Calculated properties

Calculations on the (11-21) facet of Ni2In2Ge (P-3m1) (spin-restricted) with r2SCAN meta-GGA yield a surface energy of 0.83 J/m².

With r2SCAN meta-GGA, we obtain for Sr2CuScO3Se (P4/nmm) a formation energy of -2.69 eV per atom.

With r2SCAN meta-GGA, we obtain for the (100) facet of ordered Mg0.25Zn0.75Se (P-43m) a surface energy of 0.56 J/m².

With HSE06 hybrid DFT, we obtain for InAl3BN5 (P2_1) a formation energy of -0.99 eV per atom.

With r2SCAN meta-GGA, we obtain for Zr2NiSi4SbTe (Cmmm) an energy above competing phases of 26 meV/atom and a states at Fermi level of 0.16 per eV per atom.

With r2SCAN meta-GGA, we obtain for CoAuO2 (P6_3/mmc) a shear modulus of 75 GPa and a Young's modulus of 200 GPa.

Calculations on UNi4As2 (P4_2/mnm) with r2SCAN meta-GGA yield a bulk modulus of 158 GPa.

With r2SCAN+rVV10, we obtain for NaMgAl2SbTe3 (Cm) a magnetic moment of 0.00 μB per atom.

With r2SCAN meta-GGA, we obtain for Rh2TiGe (I4/mmm) a shear modulus of 79 GPa and a Young's modulus of 211 GPa.

Calculations on Rh2Ir2Pt4P3 (I4_1md) with r2SCAN meta-GGA yield a formation energy of -0.50 eV per atom.

With r2SCAN+rVV10, we obtain for Ag2MnCrSe4 (R3m) a density of 6.28 g/cm³, an energy above competing phases of 37 meV/atom, a cohesive energy of 3.57 eV/atom and a states at Fermi level of 0.31 per eV per atom.

Calculations on Ti2V2O9 (C2/m) with r2SCAN+rVV10 yield a volume of 12.1 Å³ per atom.

With r2SCAN+rVV10, we obtain for Bi3SbS6 (P21/m) a static permittivity that screens a point charge of 57.4.

With DFT (PBEsol), we obtain for PtSiS (Pca2_1) a magnetic moment of 0.00 μB per atom.

With r2SCAN+U, we obtain for Sr5V3O13 (P6_3/m) a volume of 15.5 Å³ per atom.

With r2SCAN meta-GGA, we obtain for LaTa3O9 (P21/m) a density of 8.01 g/cm³, an energy above competing phases of -8 meV/atom and a cohesive energy of 7.42 eV/atom.

Calculations on BaMg(PO4)F (P2_1/c) with r2SCAN meta-GGA yield a bulk modulus of 57 GPa.

With RPA on RPBE's orbitals, for r2SCAN's lowest face, we obtain for LiTaIr2 (Fm-3m) a surface energy by the RPA of 3.02 J/m².

Calculations on magnesium ditelluride (P-3m1) with rev-vdW-DF2 yield a calculated band gap of 0.00 eV.

With r2SCAN meta-GGA, we obtain for CsBeVO4 (F-43m) a magnetic moment of 0.00 μB per atom.

With r2SCAN+rVV10, we obtain for Ag2MgGeS4 (I-4) a formation energy of -0.64 eV per atom.

With DFT (PBEsol), we obtain for the (0001) facet of Hf3C2As2 (R-3m) a work function of 5.55 eV.

With HSEsol, we obtain for Pb31TeSe32 (C2/m) a calculated band gap of 0.29 eV.

Calculations on La4Si4O13 (P-1) with r2SCAN meta-GGA yield a formation energy of -3.38 eV per atom.

Measurements on Al2Si2O7 (metakaolinite) find a density of 2.6 g/cm³ (298 K). With r2SCAN0, we obtain for Al2Si2O7 (P2_1/c) a calculated least direct gap of 8.67 eV, a density of 3.64 g/cm³ and an energy above competing phases of 56 meV/atom.

With r2SCAN+U+rVV10, we obtain for Cu2B2O5 (P-1) a largest atomic moment of 0.75 μB, a magnetisation of 0.00 T and a lead of parallel spins over the best other order of -6 meV per magnetic atom.

With derived from HSE06, and from a hydrogen-like model (on r2SCAN's band mass), and from the study of a defect (r2SCAN, against HSE06's band edges), we obtain for P replacing Si in ordered Ge0.0625Si0.9375 (P1) a formation energy of the ionised donor at the conduction-band bottom of 0.83 eV.

With r2SCAN+rVV10, we obtain for NaLiLa6Co4Zn2B4 (P4mm) a density of 5.69 g/cm³, an energy above competing phases of 28 meV/atom, a cohesive energy of 4.55 eV/atom and a states at Fermi level of 0.59 per eV per atom.

Calculations on Sr2PtO4 (Pbca) (gap: HSE06, wavelength: 589, thickness: 500) with r2SCAN with independent particles and HSE06's gap, where absorption reaches 1 per μm yield a photon energy at which absorption reaches 1 per μm of 2.24 eV.

With r2SCAN+rVV10, we obtain for RuOsTe4 (P212121) a bulk modulus of 129 GPa.

Calculations on Al16O23 (C2) with r2SCAN+rVV10 yield a volume of 8.6 Å³ per atom.

Calculations on Ni7Zn3 (Cmmm) with r2SCAN meta-GGA yield a volume of 11.1 Å³ per atom.